Simulation summary

Sr$_2$CdO$_2$Br$_2$ (#12) | WC | ΔH$_f$ -2.29 eV atom⁻¹
Y3Bi5O4 (C2) | r2SCAN | ⟨d⟩ from the Bi site to its 3 NNs 3.052 Å
L12 TiPd3 (Pm-3m), -1% biaxial strain in the (001) plane | MEAM (force field) | wavenumber of the lowest-lying optical phonon at the Brillouin zone centre (negative if imaginary) 131.0 cm^-1
BaLa$_2$Zn$_2$ (#65) | HSE06 | wavenumber of the lowest-lying optical phonon at the Brillouin zone centre (negative if imaginary) 16.38 cm^-1